Calculated properties

Compound; Case; Theory; Remark; Result
cation-codoped polar orthorhombic HfO2 containing Gd (6.25% of cation sites) and Ta (6.25% of cation sites); σ = 0, Hf28Gd2Ta2O64 SQS (one configuration), homogeneous P reversal through P4_2/nmc; r²SCAN+rVV10; "this method missed its lab check; real films switch at far lower fields"; "intrinsic coercive field from the path's steepest slope (forward) 15.6 MV/cm; intrinsic coercive field from the path's steepest slope (backward) 16.3 MV/cm"
gaseous BF2(OH2); name: aquadifluoroboron; CCSD(T)//ωB97X-D3(BJ); "not checked against measurements; spin-contaminated"; vertical electron affinity 0.23 eV